Simulation summary

- VAlNAs (P3m1): r2SCAN meta-GGA magnetic moment 0.52 μB per atom
- CdCNi3 (Pm-3m), at the lattice parameters of MgCNi3: GGA-PBE magnetic moment 0.00 μB per atom
- AlCo2Ag (P4/mmm): GGA-PBEsol magnetic moment 0.52 μB per atom
- TiFe (Pm-3m), at the lattice parameters of TiRu: GGA-PBEsol magnetic moment 0.00 μB per atom